Relaxed structures from a DFT study of O on Sb's site at the Sb core of the 90° Shockley partial in AlSb (F-43m)

They can include metastable forms and reference structures, such as a clean host or a free molecule. Learned potentials proposed many of the starting structures, and made any amorphous part.

The defect in the dipole's cell (Al288OSb287, net moment 1 μB), relaxed in r2SCAN:
576
Lattice="21.3824 -21.4636 0.0156 23.9224 21.4636 -0.0279 0 0 17.4789" pbc="T T T"
Sb 22.253 -18.335 0.035
Al 24.75 -17.427 0.029
Sb 17.071 -14.747 0.028
Sb 24.64 -14.75 0.015
Al 19.597 -13.849 0.024
Sb 11.959 -11.193 0.029
Sb 19.562 -11.167 0.015
Al 14.494 -10.273 0.005
Al 22.088 -10.275 0.008
Sb 22.126 -7.595 0.004
Al 9.374 -6.684 0.025
Al 17.092 -6.694 0.003
Sb 9.28 -3.997 0.029
Al 4.169 -3.129 0.029
O 34.733 -0.844 0.036
Al 1.223 0.455 0.048
Sb 38.614 3.095 0.045
Al 25.58 4.034 -0.012
Al 41.125 4.039 0.018
Al 18.13 4.099 -0.007
Sb 33.343 6.604 0.031
Sb 25.695 6.71 -0.006
Sb 18.197 6.757 0
Al 20.703 7.63 -0.007
Al 28.238 7.583 0.003
Al 35.875 7.555 0.015
Sb 20.721 10.297 0.005
Sb 28.27 10.268 0.004
Al 30.809 11.148 0.022
Al 15.701 11.178 0.022
Al 23.228 11.193 -0.002
Sb 30.776 13.842 0.007
Sb 23.18 13.869 0.005
Al 18.148 14.741 0.025
Al 25.694 14.756 0.002
Sb 25.574 17.434 0.002
Al 20.501 18.337 0.028
Sb 39.413 -4.056 0.07
Al 34.605 -2.733 0.057
Sb 3.784 -0.458 0.101
Sb 41.51 -0.459 0.058
Al 38.94 0.423 0.124
Al 8.658 0.45 0.083
Al 33.337 3.891 0.076
Sb 15.656 13.847 0.069
Al 15.109 0.681 0.294
Al 12.727 0.672 1.43
Al 34.595 -0.001 1.745
Sb 13.32 -3.901 2.03
Sb 31.767 -0.562 2.026
Al 13.259 -6.612 2.126
Sb 28.531 -4.037 2.149
Al 31.051 -3.16 2.141
Al 26.525 0.453 2.09
Sb 11.943 3.181 2.063
Al 7.068 4.09 2.149
Al 9.478 7.653 2.117
Sb 18.493 -18.316 2.228
Al 21.003 -17.416 2.221
Sb 20.876 -14.742 2.205
Sb 28.369 -14.713 2.171
Al 15.759 -13.89 2.213
Al 23.387 -13.848 2.197
Sb 15.753 -11.186 2.198
Sb 23.348 -11.172 2.187
Sb 30.833 -11.157 2.156
Al 10.697 -10.256 2.219
Al 18.291 -10.277 2.203
Al 25.858 -10.267 2.183
Al 33.347 -10.316 2.165
Sb 33.32 -7.665 2.157
Sb 18.334 -7.586 2.203
Sb 25.893 -7.595 2.174
Sb 10.707 -7.537 2.207
Al 20.879 -6.696 2.191
Al 28.409 -6.709 2.162
Al 35.749 -6.64 2.211
Sb 5.489 -4.008 2.221
Sb 21.018 -4.014 2.193
Al 15.964 -3.074 2.16
Al 23.567 -3.107 2.173
Al 38.144 -3.099 2.232
Sb 37.491 -0.491 2.22
Sb 23.946 -0.442 2.154
Al 19.038 0.464 2.203
Al 42.776 0.477 2.2
Sb 34.661 2.784 2.157
Sb 4.611 3.119 2.197
Sb 19.298 3.136 2.179
Sb 26.857 3.121 2.154
Al 37.201 3.89 2.193
Al 21.814 4.038 2.176
Al 29.449 3.966 2.158
Al 14.389 4.166 2.151
Sb 37.147 6.609 2.193
Sb 21.927 6.713 2.178
Sb 29.521 6.66 2.175
Sb 14.451 6.807 2.179
Al 32.087 7.508 2.23
Al 16.96 7.642 2.184
Al 24.446 7.615 2.178
Sb 32.101 10.229 2.204
Sb 16.96 10.302 2.195
Sb 24.482 10.294 2.184
Al 19.462 11.185 2.187
Al 27.008 11.184 2.187
Sb 19.413 13.852 2.196
Sb 26.976 13.868 2.189
Al 21.909 14.754 2.19
Al 29.505 14.768 2.194
Sb 21.785 17.426 2.193
Al 24.277 18.33 2.185
Sb 23.923 21.003 2.194
Sb 35.645 -3.928 2.262
Al 8.015 -3.057 2.252
Sb 16.531 -0.445 2.255
Al 5.092 0.462 2.265
Sb 7.699 -0.38 2.42
Sb 12.775 -0.407 3.966
Al 30.35 0.382 4.142
Al 29.583 -10.312 4.349
Sb 14.506 -7.528 4.347
Sb 32.114 -4.232 4.329
Sb 24.807 -4.016 4.344
Al 27.339 -3.115 4.325
Al 12.152 -3.014 4.271
Sb 27.761 -0.46 4.252
Sb 41.506 -0.441 4.345
Al 38.921 0.461 4.294
Sb 30.731 3.036 4.339
Sb 15.56 3.13 4.313
Al 25.598 4.029 4.339
Al 10.742 4.135 4.275
Sb 10.724 6.79 4.291
Sb 22.257 -18.333 4.405
Al 24.754 -17.427 4.397
Sb 24.631 -14.756 4.383
Sb 17.078 -14.746 4.393
Al 19.604 -13.851 4.389
Al 27.128 -13.856 4.371
Sb 11.961 -11.209 4.396
Sb 19.572 -11.171 4.38
Sb 27.08 -11.19 4.365
Al 22.098 -10.277 4.373
Al 14.485 -10.243 4.374
Sb 29.581 -7.66 4.352
Sb 22.141 -7.598 4.366
Al 32.097 -6.859 4.357
Al 17.07 -6.659 4.384
Al 24.664 -6.691 4.356
Al 9.45 -6.565 4.397
Sb 17.171 -3.967 4.392
Sb 39.429 -4.045 4.379
Sb 9.476 -3.827 4.401
Al 4.141 -3.143 4.396
Al 19.764 -3.099 4.372
Sb 3.776 -0.468 4.393
Sb 20.156 -0.436 4.434
Al 15.279 0.448 4.419
Al 1.242 0.461 4.384
Al 22.728 0.462 4.365
Sb 23.052 3.131 4.354
Sb 38.577 3.127 4.387
Sb 8.248 3.258 4.363
Al 33.395 3.712 4.403
Al 18.062 4.033 4.357
Al 41.107 4.039 4.375
Sb 33.374 6.487 4.388
Sb 18.167 6.708 4.363
Sb 25.71 6.712 4.354
Al 35.877 7.534 4.379
Al 20.677 7.601 4.361
Al 28.254 7.594 4.352
Al 13.217 7.671 4.356
Sb 13.203 10.321 4.353
Sb 20.705 10.273 4.365
Sb 28.296 10.289 4.364
Al 15.699 11.21 4.356
Al 23.213 11.177 4.368
Al 30.838 11.192 4.375
Sb 15.65 13.881 4.354
Sb 23.169 13.853 4.372
Sb 30.839 13.905 4.371
Al 25.681 14.744 4.371
Al 18.15 14.751 4.368
Sb 25.554 17.421 4.37
Al 20.513 18.354 4.362
Al 34.509 -3.19 4.598
Al 8.807 0.666 4.689
Sb 34.08 -0.576 5.022
Al 11.184 0.661 5.804
Sb 31.474 -0.668 6.298
Sb 11.918 3.174 6.44
Sb 30.831 -11.175 6.533
Al 25.844 -10.283 6.548
Sb 25.868 -7.614 6.546
Al 20.893 -6.695 6.548
Al 28.381 -6.744 6.537
Sb 28.467 -4.08 6.528
Sb 21.035 -4.017 6.538
Sb 13.311 -3.895 6.541
Al 30.987 -3.279 6.502
Al 23.586 -3.109 6.527
Sb 23.991 -0.448 6.519
Al 26.549 0.462 6.457
Al 42.778 0.468 6.526
Sb 19.275 3.129 6.545
Sb 26.855 3.13 6.519
Al 21.804 4.026 6.534
Al 29.432 3.989 6.501
Al 14.41 4.061 6.506
Sb 14.436 6.728 6.521
Sb 21.921 6.705 6.544
Sb 29.517 6.676 6.533
Al 32.086 7.508 6.544
Al 9.481 7.632 6.494
Al 16.934 7.628 6.537
Al 24.445 7.601 6.539
Sb 32.101 10.228 6.55
Sb 16.941 10.298 6.539
Al 19.453 11.167 6.544
Al 27.004 11.166 6.548
Sb 19.41 13.833 6.539
Sb 21.78 17.432 6.547
Sb 23.955 21.015 6.548
Sb 18.465 -18.327 6.594
Al 20.984 -17.43 6.59
Sb 20.865 -14.753 6.579
Sb 28.364 -14.715 6.571
Al 23.378 -13.861 6.571
Al 15.799 -13.844 6.577
Sb 15.772 -11.154 6.556
Sb 23.336 -11.184 6.562
Al 10.697 -10.261 6.576
Al 18.31 -10.266 6.562
Al 33.338 -10.313 6.561
Sb 33.334 -7.667 6.563
Sb 18.352 -7.584 6.552
Sb 10.706 -7.543 6.577
Al 35.836 -6.817 6.615
Al 13.254 -6.61 6.551
Sb 5.463 -4.043 6.572
Al 38.226 -3.169 6.587
Al 7.978 -3.084 6.569
Al 15.926 -3.039 6.598
Sb 37.952 -0.493 6.555
Al 4.891 0.455 6.617
Al 18.846 0.468 6.608
Sb 4.601 3.129 6.572
Al 37.289 4.003 6.6
Al 7.07 4.089 6.577
Sb 37.198 6.691 6.572
Sb 24.477 10.281 6.55
Sb 26.964 13.849 6.553
Al 29.493 14.738 6.552
Al 21.902 14.756 6.551
Al 24.276 18.336 6.554
Sb 35.809 -4.177 6.674
Sb 7.391 -0.455 6.668
Sb 34.772 3.028 6.694
Sb 16.232 -0.365 6.765
Al 35.479 0.426 7.016
Sb 11.144 -0.438 8.327
Al 11.798 -3.045 8.634
Sb 27.782 -0.453 8.63
Al 30.382 0.438 8.557
Al 10.75 4.109 8.637
Al 27.12 -13.817 8.744
Sb 27.088 -11.154 8.736
Al 14.497 -10.268 8.745
Al 22.089 -10.275 8.746
Al 29.6 -10.281 8.717
Sb 14.539 -7.571 8.714
Sb 22.126 -7.594 8.741
Sb 29.619 -7.615 8.723
Al 32.132 -6.753 8.741
Al 17.094 -6.69 8.74
Al 24.65 -6.695 8.73
Sb 32.195 -4.082 8.733
Sb 39.469 -4.121 8.746
Sb 17.228 -4.01 8.732
Sb 24.787 -4.015 8.722
Al 19.797 -3.117 8.726
Al 27.318 -3.11 8.704
Sb 20.185 -0.455 8.717
Al 39.151 0.444 8.705
Al 22.727 0.464 8.684
Sb 8.306 3.125 8.731
Sb 23.045 3.132 8.717
Sb 30.716 3.097 8.688
Sb 15.635 3.275 8.727
Al 25.592 4.028 8.706
Al 18.128 4.112 8.727
Sb 25.702 6.706 8.724
Sb 10.714 6.76 8.675
Sb 18.19 6.773 8.729
Al 13.219 7.612 8.708
Al 20.7 7.634 8.728
Al 28.247 7.577 8.724
Sb 13.212 10.259 8.711
Sb 20.712 10.302 8.735
Sb 28.272 10.262 8.736
Al 30.817 11.126 8.746
Al 23.222 11.192 8.734
Sb 30.777 13.825 8.741
Sb 23.171 13.869 8.74
Al 18.175 14.685 8.738
Al 25.688 14.754 8.74
Sb 25.567 17.432 8.741
Sb 22.244 -18.34 8.778
Al 24.742 -17.434 8.771
Sb 24.632 -14.757 8.756
Sb 17.072 -14.745 8.77
Al 19.599 -13.849 8.765
Sb 11.961 -11.187 8.771
Sb 19.563 -11.167 8.755
Al 9.371 -6.688 8.764
Sb 9.276 -4.002 8.769
Al 4.163 -3.134 8.769
Sb 3.78 -0.462 8.849
Sb 41.658 -0.466 8.751
Al 8.648 0.442 8.822
Al 1.219 0.451 8.804
Sb 38.593 3.088 8.788
Al 33.324 3.925 8.802
Al 41.111 4.038 8.766
Sb 33.339 6.627 8.766
Al 35.879 7.564 8.753
Al 15.715 11.135 8.752
Sb 15.685 13.787 8.789
Al 20.539 18.317 8.75
Al 34.715 -3.28 8.915
Al 15.11 0.683 9.038
Sb 35.258 -0.688 9.48
Al 12.732 0.67 10.158
Sb 13.323 -3.898 10.767
Sb 37.864 -0.665 10.767
Sb 31.336 -0.509 10.831
Al 26.477 0.465 10.809
Sb 11.945 3.177 10.801
Sb 20.867 -14.751 10.948
Sb 28.363 -14.726 10.911
Al 23.379 -13.856 10.939
Sb 15.748 -11.191 10.94
Sb 23.339 -11.18 10.929
Sb 30.824 -11.181 10.897
Al 33.343 -10.36 10.908
Al 18.287 -10.282 10.941
Al 25.847 -10.276 10.923
Sb 33.331 -7.719 10.905
Sb 18.33 -7.59 10.941
Sb 25.874 -7.604 10.914
Sb 10.708 -7.536 10.947
Al 20.873 -6.7 10.927
Al 28.388 -6.722 10.902
Al 13.26 -6.609 10.866
Sb 21.008 -4.017 10.926
Sb 28.488 -4.047 10.892
Al 31.002 -3.186 10.909
Al 15.969 -3.07 10.898
Al 23.554 -3.109 10.901
Sb 23.914 -0.443 10.883
Al 19.053 0.466 10.935
Sb 4.606 3.112 10.937
Sb 19.301 3.141 10.912
Sb 26.847 3.126 10.891
Al 21.819 4.038 10.909
Al 29.431 3.987 10.895
Al 7.064 4.079 10.888
Al 14.391 4.163 10.889
Sb 37.134 6.602 10.938
Sb 21.927 6.715 10.915
Sb 29.513 6.674 10.914
Sb 14.452 6.803 10.918
Al 9.472 7.633 10.858
Al 16.961 7.637 10.929
Al 24.449 7.61 10.912
Sb 32.099 10.234 10.947
Sb 16.96 10.294 10.949
Sb 24.479 10.291 10.921
Al 19.464 11.173 10.931
Al 27.007 11.178 10.922
Sb 19.416 13.839 10.942
Sb 26.971 13.864 10.927
Al 21.909 14.747 10.935
Al 29.502 14.759 10.928
Sb 21.787 17.42 10.941
Al 24.277 18.326 10.932
Sb 18.479 -18.327 10.975
Al 20.993 -17.425 10.966
Al 15.751 -13.896 10.954
Al 10.697 -10.256 10.962
Al 35.825 -6.867 11.021
Sb 5.483 -4.015 10.96
Al 38.248 -3.306 10.955
Al 8.01 -3.061 10.992
Sb 16.545 -0.442 10.99
Al 5.08 0.455 11.015
Al 42.758 0.468 10.975
Al 37.185 3.88 10.963
Al 32.079 7.515 10.976
Sb 23.912 20.999 10.958
Sb 35.788 -4.228 11.123
Sb 34.538 3.029 11.059
Sb 7.689 -0.385 11.162
Al 33.782 0.455 11.357
Sb 12.779 -0.405 12.698
Al 30.077 0.459 12.946
Al 12.155 -3.011 13.008
Sb 27.576 -0.459 13.039
Al 10.742 4.128 13.013
Sb 10.723 6.782 13.033
Sb 22.256 -18.34 13.147
Al 24.752 -17.433 13.136
Sb 17.057 -14.771 13.136
Sb 24.625 -14.764 13.123
Al 19.587 -13.868 13.131
Al 27.123 -13.866 13.111
Sb 11.958 -11.212 13.14
Sb 19.559 -11.186 13.121
Sb 27.07 -11.202 13.105
Al 22.084 -10.289 13.114
Al 29.573 -10.331 13.086
Al 14.482 -10.247 13.116
Sb 29.559 -7.682 13.087
Sb 22.123 -7.61 13.106
Sb 14.505 -7.531 13.086
Al 32.078 -6.907 13.085
Al 17.068 -6.662 13.124
Al 24.642 -6.704 13.097
Al 9.45 -6.563 13.136
Sb 32.067 -4.282 13.069
Sb 17.171 -3.969 13.13
Sb 24.763 -4.028 13.084
Sb 9.478 -3.826 13.139
Al 4.137 -3.146 13.139
Al 19.763 -3.101 13.111
Al 27.284 -3.129 13.067
Sb 3.762 -0.472 13.147
Sb 41.417 -0.462 13.101
Al 38.797 0.429 13.119
Al 22.727 0.461 13.114
Sb 15.564 3.129 13.051
Sb 23.049 3.13 13.094
Sb 30.664 3.078 13.113
Sb 38.541 3.095 13.147
Sb 8.249 3.253 13.101
Al 18.067 4.031 13.096
Al 25.593 4.029 13.084
Al 41.088 4.012 13.122
Sb 18.169 6.706 13.109
Sb 25.708 6.712 13.095
Al 35.867 7.53 13.134
Al 20.679 7.601 13.104
Al 28.25 7.596 13.101
Al 13.217 7.655 13.099
Sb 13.206 10.301 13.101
Sb 20.703 10.275 13.116
Sb 28.293 10.29 13.105
Al 15.714 11.155 13.147
Al 23.213 11.175 13.111
Al 30.833 11.198 13.117
Sb 23.165 13.853 13.121
Sb 30.837 13.909 13.109
Al 18.168 14.705 13.139
Al 25.679 14.742 13.114
Sb 25.548 17.42 13.12
Al 20.524 18.341 13.122
Sb 39.463 -4.096 13.174
Sb 20.158 -0.437 13.175
Al 15.286 0.447 13.152
Al 1.22 0.453 13.151
Sb 33.333 6.564 13.197
Sb 15.68 13.81 13.206
Al 34.489 -3.327 13.277
Al 33.31 3.831 13.296
Al 8.81 0.662 13.425
Sb 33.955 -0.727 13.808
Al 11.188 0.661 14.538
Sb 31.313 -0.692 14.987
Al 30.916 -3.317 15.229
Sb 11.92 3.172 15.181
Al 14.412 4.058 15.246
Al 9.483 7.635 15.234
Sb 18.466 -18.337 15.332
Al 20.984 -17.437 15.327
Sb 20.858 -14.76 15.318
Sb 28.366 -14.713 15.311
Al 15.768 -13.882 15.319
Al 23.372 -13.867 15.31
Sb 15.756 -11.183 15.296
Sb 23.328 -11.192 15.302
Sb 30.833 -11.17 15.272
Al 10.696 -10.256 15.32
Al 18.295 -10.284 15.303
Al 25.836 -10.293 15.288
Al 33.342 -10.314 15.3
Sb 33.328 -7.665 15.297
Sb 18.341 -7.597 15.293
Sb 25.851 -7.626 15.284
Sb 10.707 -7.539 15.316
Al 28.362 -6.763 15.273
Al 20.883 -6.704 15.291
Al 13.255 -6.609 15.29
Sb 28.409 -4.103 15.26
Sb 5.466 -4.041 15.311
Sb 21.023 -4.024 15.283
Sb 13.313 -3.895 15.279
Al 38.211 -3.178 15.343
Al 7.983 -3.083 15.307
Al 23.57 -3.115 15.281
Al 15.928 -3.04 15.338
Sb 23.954 -0.452 15.294
Al 42.681 0.448 15.308
Al 26.494 0.471 15.277
Sb 4.606 3.13 15.309
Sb 19.276 3.124 15.286
Sb 26.829 3.135 15.281
Al 21.804 4.023 15.278
Al 29.399 4.001 15.291
Al 7.075 4.092 15.314
Sb 37.162 6.625 15.316
Sb 14.438 6.724 15.267
Sb 21.922 6.702 15.286
Sb 29.502 6.687 15.296
Al 16.941 7.61 15.295
Al 24.445 7.6 15.282
Al 32.058 7.558 15.337
Sb 16.954 10.276 15.324
Sb 24.478 10.28 15.291
Sb 32.09 10.263 15.309
Al 19.457 11.169 15.304
Al 27.005 11.167 15.292
Sb 19.411 13.839 15.326
Sb 26.966 13.849 15.294
Al 29.493 14.741 15.292
Al 21.902 14.759 15.305
Sb 21.773 17.438 15.316
Al 24.269 18.339 15.306
Sb 23.891 21.013 15.305
Al 35.799 -6.742 15.396
Sb 7.401 -0.454 15.409
Sb 37.79 -0.526 15.402
Al 4.901 0.458 15.355
Al 18.849 0.464 15.35
Al 37.221 3.916 15.37
Sb 35.748 -4.061 15.477
Sb 16.233 -0.366 15.502
Sb 34.719 2.829 15.505
Al 35.231 0.088 15.98
Sb 11.153 -0.436 17.065
Sb 32.232 -4.006 17.42
Al 11.803 -3.045 17.373
Sb 27.832 -0.463 17.393
Al 30.473 0.382 17.372
Sb 30.724 3.064 17.437
Al 10.753 4.116 17.376
Sb 10.716 6.768 17.416
Al 13.222 7.622 17.45
Al 27.127 -13.805 17.482
Sb 27.101 -11.14 17.474
Al 29.613 -10.254 17.454
Sb 14.538 -7.575 17.453
Sb 29.639 -7.582 17.453
Al 24.652 -6.696 17.474
Al 32.152 -6.693 17.459
Sb 17.226 -4.014 17.474
Sb 24.787 -4.016 17.469
Al 19.795 -3.121 17.474
Al 27.32 -3.113 17.459
Sb 20.174 -0.458 17.471
Al 22.712 0.463 17.457
Sb 8.308 3.132 17.471
Sb 23.036 3.13 17.467
Sb 15.632 3.272 17.469
Sb 13.211 10.273 17.455
